[r²SCAN+rVV10] monoclinic CrNiSe₂ (P2₁/c, #14): mean Bader effective charge QB of Ni = 0.22 e, mean Bader effective charge QB of Cr = 1.09 e, mean Bader effective charge QB of Se = -0.65 e
[r²SCAN+U] Ba2CoB6O12 (R-3): mean Bader effective charge QB of Ba = 1.68 e, mean Bader effective charge QB of Co = 1.48 e, mean Bader effective charge QB of B = 2.41 e, mean Bader effective charge QB of O = -1.61 e
[r²SCAN+rVV10] C15H12N4O2 (P-1): mean Bader effective charge QB of C = 0.32 e, mean Bader effective charge QB of H = 0.25 e, mean Bader effective charge QB of O = -1.27 e, mean Bader effective charge QB of N = -1.32 e
[r²SCAN+U] monoclinic Mo₃CsO₉ (C2/m, #12): mean Bader effective charge QB of Cs = 0.93 e, mean Bader effective charge QB of Mo = 2.74 e, mean Bader effective charge QB of O = -1.02 e
[r²SCAN] Ba2Au6Ge (P-3m1): mean Bader effective charge QB of Ba = 1.35 e, mean Bader effective charge QB of Au = -0.49 e, mean Bader effective charge QB of Ge = 0.23 e
[r²SCAN+rVV10] triclinic C₃₀H₂₈Cl₂N₄O₂Pt (P1̄, #2): mean Bader effective charge QB of N = -0.87 e, mean Bader effective charge QB of H = 0.06 e, mean Bader effective charge QB of Pt = 0.72 e, mean Bader effective charge QB of C = 0.12 e, mean Bader effective charge QB of O = -0.81 e, mean Bader effective charge QB of Cl = -0.54 e
[r²SCAN] tetragonal Ga₂Ru₂Sc (P4/mbm, #127): mean Bader effective charge QB of Sc = 1.54 e, mean Bader effective charge QB of Ru = -0.90 e, mean Bader effective charge QB of Ga = 0.13 e
[r²SCAN+rVV10] C5H7NO (P21/c): mean Bader effective charge QB of C = 0.28 e, mean Bader effective charge QB of H = 0.18 e, mean Bader effective charge QB of O = -1.28 e, mean Bader effective charge QB of N = -1.38 e
[r²SCAN] orthorhombic Al₁₁Mg₃ (Immm, #71): mean Bader effective charge QB of Mg = 1.53 e, mean Bader effective charge QB of Al = -0.42 e
[r²SCAN] orthorhombic In₂Hf (Cmcm, #63): mean Bader effective charge QB of Hf = 1.03 e, mean Bader effective charge QB of In = -0.51 e
[r²SCAN] ullmannite-type IrBiSe: mean Bader effective charge QB of Bi = 0.71 e, mean Bader effective charge QB of Ir = -0.31 e, mean Bader effective charge QB of Se = -0.40 e
[r²SCAN+rVV10] tetragonal Sn₅AsTe₄ (I4/mmm, #139): mean Bader effective charge QB of Sn = 0.68 e, mean Bader effective charge QB of As = -0.81 e, mean Bader effective charge QB of Te = -0.65 e
[r²SCAN] K2Co3S4 (Fddd): mean Bader effective charge QB of K = 0.82 e, mean Bader effective charge QB of Co = 0.54 e, mean Bader effective charge QB of S = -0.82 e
[r²SCAN] tetragonal CuPt₃La₂As₄ (P4̄m2, #115): mean Bader effective charge QB of La = 1.67 e, mean Bader effective charge QB of Pt = -0.83 e, mean Bader effective charge QB of Cu = 0.11 e, mean Bader effective charge QB of As = -0.24 e
[r²SCAN] orthorhombic CuTaSi (Imma, #74): mean Bader effective charge QB of Ta = 0.85 e, mean Bader effective charge QB of Cu = -0.43 e, mean Bader effective charge QB of Si = -0.42 e
[r²SCAN] tetragonal In₂CuRh₄Sc (P4/mmm, #123): mean Bader effective charge QB of Sc = 1.60 e, mean Bader effective charge QB of Rh = -0.73 e, mean Bader effective charge QB of Cu = 0.16 e, mean Bader effective charge QB of In = 0.57 e